First-principles data

When Bi on Ge's site next to S on Ge's site in diamond-cubic Ge (Fd-3m) (at the measured lattice, charge 0, spin 1/2, about Cs symmetry, nucleus: Bi with 3 Ge at 2.69 to 2.72 Å, part of the defect, 3.58 Å from the atom with the most spin) is calculated with HSE (remark: this charge is never the stable one; sensitive to the k-mesh; the isotropic part lacks core polarization), the isotropic hyperfine constant a_iso of bismuth-209 is 305 MHz and the b for ²⁰⁹Bi (A∥ = a + 2b) is -8.60 MHz.
We ran PBEsol on HSE06 geometries on a Bi substitutional on Hf (Bi_{Hf}) in HfSiO4 (I4_1/amd) (charge 0, spin 1/2, about D2d symmetry, nucleus: Bi with 8 O at 2.21 to 2.35 Å, part of the defect and with the most spin) (remark: the isotropic part lacks core polarization) and found that its isotropic hyperfine constant a_iso of bismuth-209 is 29952 MHz and its b for ²⁰⁹Bi (A∥ = a + 2b) is 3.69 MHz.